Calculations on tetragonal CaCuSn in P4/nmm with WC yield a density of states within about 0.2 eV of the Fermi energy of 0.525 states/eV per atom.

With HSE06 hybrid DFT, we obtain for MgTi2W in P4/mmm a density of states within about 0.2 eV of the Fermi energy of 0.628 states/eV per atom and an average band velocity magnitude at E$_F$ of 2.939 10⁵ m/s.

With r2SCAN meta-GGA, we obtain for PtTeSe in P3m1 a density of states within about 0.2 eV of the Fermi energy of 0.270 states/eV per atom, an average band velocity magnitude at E$_F$ of 4.513 10⁵ m/s, a free-carrier plasma energy averaged over all directions of 2.473 eV, an unscreened plasma energy in the basal plane of 2.424 eV, a bare c-axis plasma frequency ω$_p$,c of 2.569 eV and a (ρλ)_avg over directions of 38.17 10⁻¹⁶ Ω m².

Calculations on cubic LaYPd$_2$ in Fm-3m (on the lattice of LaYAg2) with DFT (PBEsol) yield a density of states within about 0.2 eV of the Fermi energy of 0.742 states/eV per atom, an average band velocity magnitude at E$_F$ of 5.371 10⁵ m/s, a free-carrier plasma energy averaged over all directions of 5.026 eV and a (ρλ)_avg over directions of 11.45 10⁻¹⁶ Ω m².

With r2SCAN meta-GGA, we obtain for cubic ScPdNiGa in F-43m a density of states within about 0.2 eV of the Fermi energy of 0.528 states/eV per atom, an average band velocity magnitude at E$_F$ of 5.630 10⁵ m/s, a Voigt–Reuss–Hill shear modulus of 36.97 GPa, a Young's modulus (Voigt–Reuss–Hill average) of 102.2 GPa, a single-crystal elastic constant C11 of 172.0 GPa and a single-crystal elastic constant C12 of 129.9 GPa.

With rMS-RPBEl, we obtain for orthorhombic Nb$_2$Mo$_4$RuPt in Pmmm a density of states within about 0.2 eV of the Fermi energy of 1.033 states/eV per atom.

Calculations on MgTiZnPt in F-43m with HSE06 hybrid DFT yield a density of states within about 0.2 eV of the Fermi energy of 0.380 states/eV per atom and an average band velocity magnitude at E$_F$ of 3.456 10⁵ m/s.

With BEEF-vdW, we obtain for tetragonal Nb$_2$MoZn in P4/mmm (-0.75% uniaxial strain along [110]) a density of states within about 0.2 eV of the Fermi energy of 0.519 states/eV per atom, a total energy per atom referenced to zero strain of 0.626 meV per atom and a uniaxial normal stress (compression negative) of -1.518 GPa.